Within DFT (r2SCAN), MoOsTa<sub>2</sub> [Fm-3m] is found to have a surface energy γ of the lowest-energy face in its most stable termination of 2.93 J/m² and an electron work function for the energetically most favorable surface orientation and termination of 4.82 eV.
InRuY<sub>2</sub> [Fm-3m] was studied in DFT (r2SCAN), where its surface energy γ of the lowest-energy face in its most stable termination equals 0.95 J/m² and its electron work function for the energetically most favorable surface orientation and termination equals 2.81 eV.
Within DFT (r2SCAN), orthorhombic CuO<sub>2</sub>Sr is found to have a surface energy γ of the lowest-energy face in its most stable termination of 0.79 J/m².
Within DFT (r2SCAN), Al<sub>2</sub>NNb<sub>3</sub> [P4<sub>1</sub>32] is found to have a surface energy γ of the lowest-energy face in its most stable termination of 2.18 J/m² and an electron work function for the energetically most favorable surface orientation and termination of 4.37 eV.
Within DFT (r2SCAN), AlN<sub>2</sub>Zr<sub>3</sub> [P6<sub>3</sub>/mmc] is found to have a surface energy γ of the lowest-energy face in its most stable termination of 1.65 J/m² and an electron work function for the energetically most favorable surface orientation and termination of 3.34 eV.
Within optB86b-vdW, YTiSi [P4/nmm] is found to have a surface energy γ of the lowest-energy face in its most stable termination of 0.99 J/m² and an electron work function for the energetically most favorable surface orientation and termination of 3.13 eV.
N<sub>8</sub>Sc<sub>7</sub>Zr [Fm-3m] was studied in DFT (r2SCAN), where its surface energy γ of the lowest-energy face in its most stable termination equals 1.42 J/m² and its electron work function for the energetically most favorable surface orientation and termination equals 2.48 eV.
Sc<sub>2</sub>Se [Pnma] was studied in DFT (r2SCAN), where its surface energy γ of the lowest-energy face in its most stable termination equals 0.79 J/m².
uranium rhodium germanide [Pnma] was studied in DFT (r2SCAN), where its surface energy γ of the lowest-energy face in its most stable termination equals 1.29 J/m².
C<sub>3</sub>Hf<sub>4</sub>Sb [P6<sub>3</sub>/mmc] was studied in DFT (r2SCAN), where its surface energy γ of the lowest-energy face in its most stable termination equals 0.24 J/m² and its electron work function for the energetically most favorable surface orientation and termination equals 4.81 eV.
InScZr<sub>2</sub> [I4/mmm] was studied in DFT (r2SCAN), where its surface energy γ of the lowest-energy face in its most stable termination equals 0.98 J/m² and its electron work function for the energetically most favorable surface orientation and termination equals 3.55 eV.
1T-titanium(IV) telluride [P-3m1] was studied in r2SCAN+rVV10, where its surface energy γ of the lowest-energy face in its most stable termination equals 0.19 J/m² and its electron work function for the energetically most favorable surface orientation and termination equals 5.03 eV.